Simulation summary

crystal, space group, functional, result
Mn3Fe3SiBP, P-6, r²SCAN, formation energy -0.39 eV per atom
NaMoNi4Cu2, I-4m2, r²SCAN, formation energy 0.07 eV per atom
FeCoP, P-62m, r²SCAN, formation energy -0.42 eV per atom
ordered TlIn0.75Al0.25S2, P4/nbm, HSE, theoretical band gap 1.34 eV